Computed values

Ag2BaSnSe4(010) on top of As2Te3(001) by r2SCAN+rVV10 → work of separation (WoS) 0.23 J/m², shortest nearest-neighbor distance across the interface 3.16 Å, interfacial dipole 0.00 eV
Al(100) on top of orthorhombic BaTiO3(100) by r2SCAN+rVV10 (remark: this method failed a lab check: work of separation) → work of separation (WoS) 1.85 J/m²
Os(0001) coating on Mo2C(110) by r2SCAN+rVV10 → interfacial cleavage energy 4.94 J/m², Wad (capped at 2γ_metal) 4.94 J/m², wetting angle 69 degrees, interface distance d_int 1.83 Å
Cr(110) coating on CoSi2(111) by r2SCAN+rVV10 (remark: this method failed its lab check) → interfacial cleavage energy 3.99 J/m², Wad (capped at 2γ_metal) 3.99 J/m², wetting angle 74 degrees
AlGaAs2(112) [zincblende (110)] on top of Bi12GeO20(110) by r2SCAN+rVV10 → work of separation (WoS) 0.77 J/m², shortest nearest-neighbor distance across the interface 1.74 Å, interfacial dipole 0.81 eV
Fm-3m Ir(111) on C2/c Pd5B2(201) by r2SCAN+rVV10 → work of separation (WoS) 3.83 J/m², shortest nearest-neighbor distance across the interface 2.10 Å, ΔΦ (Ir relative to Pd5B2) 0.75 eV
BaB2Se6(001) on top of Cu2GeSe3(010) by r2SCAN+rVV10 → work of separation (WoS) 0.24 J/m², shortest nearest-neighbor distance across the interface 3.41 Å, interfacial dipole 0.03 eV
ThIr5(11-21) on top of Li(110) by r2SCAN+rVV10 → work of separation (WoS) 2.89 J/m², shortest nearest-neighbor distance across the interface 2.47 Å, ΔΦ (ThIr5 relative to Li) 1.58 eV
LaMg3(111) on top of BaO2H2(10-1) by r2SCAN+rVV10 (remark: this method failed a lab check: work of separation) → work of separation (WoS) 0.95 J/m²
Ag(111) coating on LaInO3(100) by r2SCAN+rVV10 (remark: this method failed a lab check: a work of adhesion's change between two substrates) → interfacial cleavage energy 1.00 J/m², Wad (capped at 2γ_metal) 1.00 J/m², wetting angle 101 degrees
R-3 CrI3(0001) on Fm-3m Rb2Te(111) by r2SCAN+rVV10 → work of separation (WoS) 0.22 J/m², shortest nearest-neighbor distance across the interface 3.57 Å, interfacial dipole 1.64 eV
V3S(100) on top of Ti2O(10-10) by r2SCAN+rVV10 → work of separation (WoS) 4.20 J/m², shortest nearest-neighbor distance across the interface 2.36 Å, ΔΦ (V3S relative to Ti2O) -0.15 eV
P63/mmc MoTe2(0001) on R-3m KErS2(0001) by r2SCAN+rVV10 → work of separation (WoS) 0.24 J/m², shortest nearest-neighbor distance across the interface 3.47 Å, interfacial dipole 2.15 eV
SrO2(001) on top of Cu2SiS3(010) by r2SCAN+rVV10 → work of separation (WoS) 1.28 J/m², shortest nearest-neighbor distance across the interface 1.57 Å, interfacial dipole -0.19 eV
P-6m2 TaN(10-10) on Fm-3m GeTe(100) by r2SCAN+rVV10 (remark: this method failed a lab check: work of separation) → work of separation (WoS) 0.95 J/m²
Co(0001) coating on β-gallia-type Ga2O3(010) by r2SCAN+rVV10 (remark: this method failed a lab check: a work of adhesion's change between two substrates) → interfacial cleavage energy 2.16 J/m², Wad (capped at 2γ_metal) 2.16 J/m², wetting angle 99 degrees
PrBr3(11-20) on top of BAsO4(100) by r2SCAN+rVV10 → work of separation (WoS) 0.21 J/m², shortest nearest-neighbor distance across the interface 2.84 Å, interfacial dipole 0.17 eV
RbHoO2(10-14) on top of GaSb(110) by r2SCAN+rVV10 → work of separation (WoS) 0.50 J/m², shortest nearest-neighbor distance across the interface 1.87 Å, interfacial dipole -2.21 eV
I4/mmm Sr2TiO4(001) on F-43m ZnS(100) by r2SCAN+rVV10 → work of separation (WoS) 1.17 J/m², shortest nearest-neighbor distance across the interface 1.93 Å, interfacial dipole -2.75 eV
ZrNi3(10-10) on top of VN(100) by r2SCAN+rVV10 → work of separation (WoS) 2.61 J/m², shortest nearest-neighbor distance across the interface 1.89 Å, ΔΦ (ZrNi3 relative to VN) 1.16 eV
6H SiC(0001)B on top of PtS2(0001) by r2SCAN+rVV10 → work of separation (WoS) 0.76 J/m², shortest nearest-neighbor distance across the interface 2.21 Å, interfacial dipole -0.09 eV
Pd2Si(0001) on top of CoSi2(111) by r2SCAN+rVV10 → work of separation (WoS) 2.90 J/m², shortest nearest-neighbor distance across the interface 2.24 Å, ΔΦ (Pd2Si relative to CoSi2) -0.56 eV
P21/m TaS3(10-1) on C2/m TaTe2(20-1) by r2SCAN+rVV10 → work of separation (WoS) 0.32 J/m², shortest nearest-neighbor distance across the interface 3.23 Å, ΔΦ (TaS3 relative to TaTe2) -0.06 eV
Bi4Se3(0001) on top of SrF2(111) by r2SCAN+rVV10 (remark: this method failed a lab check: work of separation) → work of separation (WoS) 0.28 J/m²
ScAl3(110) on top of ferroelectric orthorhombic ZrO2(110) by r2SCAN+rVV10 (remark: this method failed a lab check: work of separation) → work of separation (WoS) 1.72 J/m²
Ru(0001) coating on S-ended Ti2SC(0001) by r2SCAN+rVV10 → interfacial cleavage energy 2.65 J/m², Wad (capped at 2γ_metal) 2.65 J/m², wetting angle 101 degrees, interface distance d_int 2.11 Å
R-3m PtCoO2(01-12) on Fddd Sc2Se3(001) by r2SCAN+rVV10 (remark: this method failed a lab check: work of separation) → work of separation (WoS) 1.22 J/m²
Ti2C(100) on top of ThSe(100) by r2SCAN+rVV10 → work of separation (WoS) 1.87 J/m², shortest nearest-neighbor distance across the interface 2.55 Å, ΔΦ (Ti2C relative to ThSe) 1.32 eV
Ir(111) coating on NiSi(111) by r2SCAN+rVV10 (remark: this method failed its lab check) → interfacial cleavage energy 4.41 J/m², Wad (capped at 2γ_metal) 4.41 J/m², wetting angle 59 degrees
KPrTe2(10-14) on top of InGaAs2(112) [zincblende (110)] by r2SCAN+rVV10 → work of separation (WoS) 0.35 J/m², shortest nearest-neighbor distance across the interface 2.89 Å, interfacial dipole -0.77 eV
Ga2AsP(100) [zincblende (110)] on top of MgAl2O4(110) by r2SCAN+rVV10 → work of separation (WoS) 1.18 J/m², shortest nearest-neighbor distance across the interface 1.93 Å, interfacial dipole 1.32 eV
Au(001) coating on baddeleyite-type ZrO2(111) by r2SCAN+rVV10 (remark: this method failed a lab check: a work of adhesion's change between two substrates) → interfacial cleavage energy 0.73 J/m², Wad (capped at 2γ_metal) 0.73 J/m², wetting angle 118 degrees